## B20 AlPt (space group No. 198), manganese at the platinum position, dopant: Mn, 3.12%
DFT-PBEsol results
electronic DOS in a window of about ±0.4 eV centered on the Fermi energy: 0.213 states/eV per atom
spin polarisation near the Fermi level: -19.94 %
max. atomic spin moment ms: 3.282 μ_B

## tetragonal Cr2B, oxygen at the boron position, dopant: O, 25%
DFT (LDA) results
electronic DOS in a window of about ±0.4 eV centered on the Fermi energy: 0.948 states/eV per atom

## Ta3B4 (space group No. 71), strontium at the tantalum position (7-fold site), substitution level 1/15
N12 results
electronic DOS in a window of about ±0.4 eV centered on the Fermi energy: 0.241 states/eV per atom

## Zr2O (space group P-3m1)
r2SCAN+D3(BJ)-ATM results
electronic DOS in a window of about ±0.4 eV centered on the Fermi energy: 0.311 states/eV per atom

## Pt2W (space group No. 71), tin at the tungsten position, substitution level 1/9
DFT-r2SCAN results
electronic DOS in a window of about ±0.4 eV centered on the Fermi energy: 0.481 states/eV per atom

## Al3NiPt (space group No. 156), iridium at the platinum position, substitution level 1/6
DFT-PBEsol results
electronic DOS in a window of about ±0.4 eV centered on the Fermi energy: 0.251 states/eV per atom

## Al6Ni5Pt (space group No. 65), neutral vacancy on the nickel sublattice (site 3 of 3), 36-atom supercell
HISS results
electronic DOS in a window of about ±0.4 eV centered on the Fermi energy: 0.274 states/eV per atom

## MoTiW2S8 (space group No. 25)
HSE06+D3(BJ) results
electronic DOS in a window of about ±0.4 eV centered on the Fermi energy: 0.166 states/eV per atom

## Co4TaHf2Ge2Si2 (space group No. 44)
r2SCAN+rVV10 results
electronic DOS in a window of about ±0.4 eV centered on the Fermi energy: 0.553 states/eV per atom

## Pt2Pd4Fe2V (space group No. 12)
DFT-PBEsol results
remark: doubtful
electronic DOS in a window of about ±0.4 eV centered on the Fermi energy: 0.766 states/eV per atom
spin polarisation near the Fermi level: -37.94 %
max. atomic spin moment ms: 2.863 μ_B
energy relative to the composition-weighted average of VFe2Pd6 and VFe2Pt6 in their Fmmm forms: -7.928 meV atom⁻¹

## Ti5Sc3N8 (space group No. 166)
r2SCAN+rVV10 results
electronic DOS in a window of about ±0.4 eV centered on the Fermi energy: 0.341 states/eV per atom

## Sc4Sb2PS (space group No. 10), neutral antisite sulfur on the phosphorus sublattice, 32-atom supercell
DFT (LDA) results
electronic DOS in a window of about ±0.4 eV centered on the Fermi energy: 0.402 states/eV per atom

## Ta3Ti3GeSi2 (space group No. 189)
DFT-r2SCAN results
electronic DOS in a window of about ±0.4 eV centered on the Fermi energy: 0.740 states/eV per atom
isotropic shear modulus μ (Hill approximation): 95.58 GPa
Young's modulus (Voigt–Reuss–Hill average): 244.8 GPa
C11: 308.3 GPa
C12: 112.4 GPa
C13: 142.1 GPa

## Al2La3I2 (space group No. 2), silicon at the aluminum position (3-fold site), substitution level 1/8
DFT-PBEsol results
electronic DOS in a window of about ±0.4 eV centered on the Fermi energy: 0.674 states/eV per atom

## Sn5InNi3 (space group No. 191), neutral vacancy on the tin sublattice (next to 6 Ni), 27-atom supercell
HSEsol results
electronic DOS in a window of about ±0.4 eV centered on the Fermi energy: 0.430 states/eV per atom

## Co5B2Si (space group No. 69), neutral vacancy on the boron sublattice, 32-atom supercell
DFT-PBEsol results
remark: doubtful: it relaxed to a cell whose proportions differ from the given one's by over 8%
electronic DOS in a window of about ±0.4 eV centered on the Fermi energy: 0.955 states/eV per atom
spin polarisation near the Fermi level: -31.09 %
total magnetic moment per cell: 10.46 μ_B
max. atomic spin moment ms: 0.851 μ_B